{"compound": "Cs₂AgF₅", "space_group": "P4/mmm, no. 123", "method": "r²SCAN", "density [g/cm³]": 4.31, "energy above competing phases [meV/atom]": 176, "cohesive energy [eV/atom]": 3.09, "states at Fermi level [per eV per atom]": 0.69}
{"compound": "finnemanite (Pb₅As₃O₉Cl)", "method": "r²SCAN+rVV10", "density [g/cm³]": 7.44, "energy above competing phases [meV/atom]": -16, "cohesive energy [eV/atom]": 4.27, "experimental value": "density = 7.27 g/cm³ (finnemanite, given as specific gravity)"}
{"compound": "K₃As₇", "space_group": "P1̄, no. 2", "method": "r²SCAN+rVV10", "density [g/cm³]": 3.37, "energy above competing phases [meV/atom]": 15, "cohesive energy [eV/atom]": 2.85}
{"compound": "NaLiS", "space_group": "P4/nmm", "method": "r²SCAN", "density [g/cm³]": 1.97, "energy above competing phases [meV/atom]": -10, "cohesive energy [eV/atom]": 3.27}
{"compound": "Cs₃PbF₅", "space_group": "Pm, no. 6", "method": "r²SCAN", "density [g/cm³]": 5.23, "energy above competing phases [meV/atom]": 31, "cohesive energy [eV/atom]": 3.77}
{"compound": "CrGeO₃(OH)", "space_group": "Pm, no. 6", "method": "r²SCAN", "density [g/cm³]": 5.28, "energy above competing phases [meV/atom]": 26, "cohesive energy [eV/atom]": 4.87}
{"compound": "NaScSbBr₇", "space_group": "P1̄, no. 2", "method": "r²SCAN+rVV10", "density [g/cm³]": 3.86, "energy above competing phases [meV/atom]": 29, "cohesive energy [eV/atom]": 3.23}
{"compound": "SrAu4In4", "space_group": "P4/nbm", "method": "r²SCAN", "density [g/cm³]": 9.95, "energy above competing phases [meV/atom]": 71, "cohesive energy [eV/atom]": 3.21, "states at Fermi level [per eV per atom]": 0.28}